Computed values

| compound | space group | system | method | remark | result |
|---|---|---|---|---|---|
| ScNi3Ga2 | P63/mmc, hexagonal | - | PBEsol | without LO-TO splitting | highest-frequency Γ mode without LO–TO splitting 258 cm-1 |
| rubidium germanium trichloride | Pmn21, orthorhombic | - | PBEsol | - | reciprocal of the direction-averaged inverse hole effective mass 1.644 m_e; relative energy vs. the R-3 polymorph 20.62 meV/atom |
| C32H16O6 | P21/c | at 1 GPa | r²SCAN+D3(BJ) | - | longest C–neighbour distance in the first coordination sphere 1.472 Å |
| Sr3Bi2Se6 | R-3m | +2.4% uniaxial strain along [1-100], other dimensions held | HSE06+D3(BJ) | - | theoretical E_gap 1.24 eV |
| ordered Sc1.5Ga0.5N | P63/mmc, hexagonal | - | TM | - | mean density of states in a window of roughly ±0.4 eV centred on E_F 0.306 states/eV per atom |
| Cu2Al3 | P-3m1, trigonal | -1.6% biaxial strain in the (10-10) plane | EAM (force field) | - | mean atomic volume 16.3 Å^3/atom |
| ordered PbSe0.5S1.5 | Pma2, orthorhombic | - | r2SCAN | - | energy per atom referenced to the Fmm2 atomic arrangement -0.481 meV/atom |
| CuGe2SSe2 | Imm2 | - | HSE06 | - | theoretical E_gap 0.00 eV |